DFT results

Crystal & Case & Method & Remark & ¹¹⁵In quadrupolar coupling constant C_Q [MHz] \\
\hline
melt-quenched amorphous InGaZnO4 (quench rate 3 K/ps) & In atom (bonded to 5 O; to 4 O without the defect; 2.59 Å from the defect) at interstitial H (charge -1; as a hydroxyl; nearest metals Ga at 2.4 Å, In at 2.5 Å, Zn at 2.6 Å, In at 2.6 Å and Ga at 3.5 Å) & HSE06 on r2SCAN geometries & such values missed their lab check, which had only other elements; a learned potential made the glass; metals trap two of the electrons, and in HSE06 such forms are almost never as stable as charge +1; includes a lasting rearrangement of the glass & -288 \\